Simulation summary

B2GP-PLYP-D3(BJ)//ωB97X-D3(BJ) run on gaseous MnCp(C2Me2)(CO)⁻, quartet, anion of: (2-butyne)(carbonyl)(cyclopentadienyl)manganese (remark: a ground state's spin is unsure) finished: electronic energy of the doublet relative to the quartet = -0.37 eV
DD-PBE0 on r2SCAN geometries run on Mg atom inserted into amorphous La₂Si₂O₇, EF = (E_VBM + E_CBM)/2 (remark: not checked against measurements; a learned potential made the glass) finished: energetically favoured charge state = 2 e
B2GP-PLYP-D3(BJ)//ωB97X-D3(BJ) run on gaseous NiO2, name: nickel dioxide (remark: this method's mean absolute error is over its lab check's limit; a ground state's spin is unsure) finished: AEA = 4.02 eV
ωB97X-D3(BJ) run on intermediate of the gas-phase ligand exchange Co(acac)2 + SiH2I2 → Co(acac)I + SiH2IOC(CH3)(CHC(CH3)(O)), quartet, with both the old and the new bonds; acac: acetylacetonate finished: entropy difference ΔS vs. free reactants (298 K, 1 bar) = -172.0 J/(mol K), net Hirshfeld charge on the first reactant moiety = 0.11 e, integrated spin density on the atoms of reactant 1 = 2.93
r2SCAN+rVV10 run on shorted capacitor of polar (Pca21) Hf0.5Zr0.5O2 (001) on Ti-ended TiN(111) and under RuAl(110), 8 cation planes thick, ordered alloy, rock-salt TiN and CsCl-type RuAl strained to fit the film, abrupt single-domain model, polarization counted from cubic fluorite, polarized away from the top interface, at the interface that the polarization points toward (remark: not checked against measurements; the film became distorted at an interface; the film reconstructed here) finished: interfacial O–Ti contact density (O in the film, Ti in the electrode) = 22.7 per nm², d_min(O_film–Ti_electrode) = 2.08 angstrom, average contact length d_avg from oxygen in the film to titanium in the electrode = 2.18 angstrom, interfacial Hf–Ti contact density (Hf in the film, Ti in the electrode) = 12.6 per nm², d_min(Hf_film–Ti_electrode) = 2.87 angstrom, average contact length d_avg from hafnium in the film to titanium in the electrode = 3.28 angstrom
LAK on r2SCAN geometries run on amorphous oxide with a metal composition of In:Ga:Zn = 3:2:1, In atom (bonded to 4 O and 1 H; to 5 O without the defect; 1.99 Å from the defect) at interstitial H (charge -1; as H on metal; nearest metals Zn at 1.7 Å, In at 2.0 Å, Ga at 3.0 Å, In at 3.3 Å and Zn at 3.4 Å) (remark: such values missed their lab check, which had only other elements; a learned potential made the glass; usually not the lowest form at this charge; includes a lasting rearrangement of the glass) finished: C_Q (e²qQ/h) of ¹¹⁵In = 214 MHz
harmonic transition-state theory on rev-vdW-DF2 run on reaction CN* → C* + N* on Sc/Si-terminated ScSi(010) (axes c < a < b) (remark: this method missed its lab check on barriers) finished: base-10 logarithm of the forward reaction rate constant in s⁻¹ at 200 °C = -8.1, base-10 logarithm of the forward reaction rate constant in s⁻¹ at 300 °C = -4.6, base-10 logarithm of the forward reaction rate constant in s⁻¹ at 400 °C = -2.1
r²SCAN run on amorphous indium zinc oxide with an atomic In:Zn ratio of 1:1, Zn atom (bonded to 4 O; to 5 O without the defect; 3.40 Å from the defect) at an O vacancy (charge 0; the missing O was bonded to 3 In; nearest metals In at 2.0 Å, In at 2.3 Å, In at 2.6 Å, Zn at 3.2 Å and Zn at 3.3 Å) (remark: not checked against measurements; a learned potential made the glass; it may ionize in a larger cell; with the core hole its sign may differ) finished: initial-state zinc 1s core-electron binding energy minus its mean value in the film without defects = 0.24 eV, initial-state Zn 1s core-level binding energy shift relative to the same atom in the defect-free structure = 0.13 eV
HSE run on O vacancy with added 2 F near the interface of SiO2 on the polar faces of 4H-SiC, 3.1 Å into a-SiO₂ from interface 1, SiO₂/4H-SiC(0001) (Si face) (remark: one site in one model; its depth differs with its charge; not checked against measurements) finished: binding energy (positive if bound) relative to 2 separate atoms of interstitial F 3.2 Å into the amorphous SiO2 (Fermi level at the VBM of 4H-SiC) = 8.77 eV, binding energy (positive if bound) relative to 2 separate atoms of interstitial F 3.2 Å into the amorphous SiO2 (Fermi level at mid-gap of 4H-SiC) = 7.23 eV, binding energy (positive if bound) relative to 2 separate atoms of interstitial F 3.2 Å into the amorphous SiO2 (Fermi level at the CBM of 4H-SiC) = 4.10 eV
dielectric-dependent r2SCAN hybrid on r2SCAN geometries run on silicon (space group Fd3̄m), Au_Si at the vacancy-type Frank partial, Burgers vector 1/3⟨111⟩, line along ⟨110⟩, fault plane (111), core structure: 5/7 ring, with every atom fourfold, one defect per 15.4 Å of line (remark: the same calculation in r2SCAN missed its lab check) finished: dislocation binding energy with the Fermi level at the middle of the band gap, positive if attractive, defect charge 0 in the bulk and -1 at the dislocation core = 2.26 eV
GGA-PBEsol run on a single Sn adatom on bare WC(0001), ending in W, unreacted with the surface (remark: the same calculation in r2SCAN+rVV10 missed its lab check; the program warned about an electronic state) finished: binding energy relative to the free atom (positive = bound) = 4.29 eV
rev-vdW-DF2 run on Al(CH3)3 adsorbed on Al/Ni-terminated NiAl(110) precovered with 7.5 CH3 per nm², 0.94 nm² cell (remark: this method missed its lab check on clean surfaces; the layer has a lower arrangement that the search missed; it binds differently on the clean surface) finished: E_ads − E_ads(clean surface), positive if weaker = 0.32 eV
harmonic transition-state theory on optB88-vdW//rev-vdW-DF2 run on the reaction SiBrCl3* → SiCl3* + Br* on Si-terminated HfSi(210) (axes b < c < a) (remark: the same calculation in rev-vdW-DF2 missed its lab check on barriers; the path may rise further; only an estimate, as no saddle converged) finished: base-10 logarithm of the forward reaction rate constant in s⁻¹ at 200 °C = 11.0, base-10 logarithm of the forward reaction rate constant in s⁻¹ at 300 °C = 11.3, base-10 logarithm of the forward reaction rate constant in s⁻¹ at 400 °C = 11.5, lg(k_rev/s⁻¹) at 300 °C, site-normalised, unit coverages = -8.8, log₁₀ of the surface reaction probability per collision from the gas phase at 300 °C = 0.0
rev-vdW-DF2 run on AbbA CbA PtSSe/GaS bilayer, PtSSe on top with its S plane facing GaS, then Pt, then Se, stacking written from the bottom layer up, anion sites capitalized, lattice mismatch fully accommodated by strain (remark: not checked against measurements) finished: electrostatic potential step Δφ across the slab (vacuum above minus below) = 463.7 mV, wavenumber of the rigid-layer shear mode = 20.7 cm-1, interlayer breathing mode of rigid layers = 27.1 cm-1
r2SCAN+rVV10 run on Cl on the Mo site at the coincidence interface between the (110) face of tetragonal MoSi₂ and two graphene layers, lowest-energy configuration, one solute atom per 0.71 nm² of interface, 4:13 surface-cell coincidence, in-plane rotation of 13.9°, in-plane strains of 2.1% and 1.8% in the graphene (remark: an idealized interface, with no sites tried inside the graphene) finished: r_min(Cl–Si) measured from the solute = 2.27 angstrom, r_min(Cl–C) measured from the solute = 2.93 angstrom, atoms-in-molecules (AIM) charge of the Cl solute atom = -0.85 e, Voronoi cell volume of the Cl solute = 19.1 Å3
r2SCAN on rescaled RPBE geometries run on Co (space group P63/mmc), P migration by the interstitial mechanism, ferromagnetic (remark: not checked against measurements; this functional tends to overestimate metals' moments) finished: classical energy barrier to three-dimensional migration (no ZPE) = 0.84 eV, migration energy Em for three-dimensional diffusion including RPBE ZPE = 0.82 eV
HSE06 on r2SCAN geometries run on amorphous indium zinc oxide with an atomic In:Zn ratio of 5:1, O atom (bonded to 2 In and 1 Zn at 1.92 to 2.12 Å), defect-free quenched configuration #5 (remark: such values missed their lab check; a learned potential made the glass) finished: ¹⁷O quadrupolar coupling constant C_Q = 4.02 MHz
RPBE//rev-vdW-DF2 run on Si2H6 adsorbed on Si-terminated NbSi2(10-12) precovered with 7.8 CH3 per nm², 1.53 nm² cell (remark: the same calculation in rev-vdW-DF2 missed its lab check on clean surfaces; the surface itself rearranges; an adsorbed state may be short-lived; it may split as it lands; may include a further rebuilding of the surface) finished: adsorption energy ΔE_ads (exothermic negative) = 0.14 eV
r2SCAN on HSE06 geometries run on 4H-silicon carbide, Mg_{Si}–B_{Si} pair, 4H polytype, charge 0, spin 3/2, on the quasi-cubic site of Si and the quasi-cubic site of Si, about C1 symmetry, nucleus: Mg with 4 C at 2.12 to 2.16 Å, part of the defect, 2.12 Å from the atom with the most spin (remark: the ground state is unsure; the sign means little, as η is near 1) finished: e²qQ/h for ²⁵Mg = 2.80 MHz
RPBE run on diffusion of the pair of substitutional Cu and a vacancy on Ta sites along the (10-12) twin boundary in WC-type TaN (remark: not checked against measurements; the defect probably lies lower away from the boundary; not relaxed in its magnetic state) finished: minimum migration barrier over directions, relative to the bulk value = 0.37 eV, migration barrier in the easiest direction minus the bulk's, plus the segregation energy = -0.87 eV
HSE06//r2SCAN+rVV10 run on anatase TiO₂(001) fluorinated with 4.7 terminal F nm⁻², plus 0.8 HF nm⁻² adsorbed, reaction HF(g) → HF(surface, split or whole), in-plane supercell area: 1.28 nm2 (remark: not checked against measurements; a rebuilt layer, which a real surface needn't reach) finished: mean energy change of the reaction on going from zero to this coverage = -0.69 eV
PBEsol on r2SCAN geometries run on TiC (space group Fm-3m), Na migration by the vacancy mechanism, on Ti's site, paired with a vacancy of Ti, rich limits set by the pure elements or spontaneous vacancies, ignoring other compounds (remark: the same calculation in r2SCAN missed its lab check; a lower path may be missing; diffusion in real samples may be far faster) finished: Q with thermal equilibrium vacancies (Ti-rich limit) = 7.09 eV, Q with thermal equilibrium vacancies (C-rich limit) = 6.42 eV
HSE06 on r2SCAN+rVV10 geometries run on polar Pca2₁ phase of Hf₀.₅Zr₀.₅O₂ with 12.5 cat.% Gd and compensating vacancies on 3.12% of O sites, Hf₁₄Zr₁₄Gd₄O₆₂ SQS supercell, one configuration, matched to the polar phase's (111) plane at -2% biaxial strain, own lowest-energy orientation (remark: not checked against measurements) finished: energy relative to the polar o-phase (Pca2_1) film = -0.3 meV per formula unit
RPBE on rescaled r2SCAN geometries run on PtAl2 (space group Fm-3m), Cl trapped at a vacancy of Al, Cl next to 4 Pt and 6 Al (remark: not checked against measurements; the lowest interstitial has a host atom off its site, which may take a high barrier to reach; in the undisturbed crystal it would dissolve less, bind to vacancies much more strongly and perhaps move faster) finished: interstitial Cl–vacancy binding energy without zero-point correction (positive = attractive) = 0.63 eV, energy released when the vacancy captures an interstitial Cl atom (positive if exothermic, with r²SCAN zero-point correction) = 0.63 eV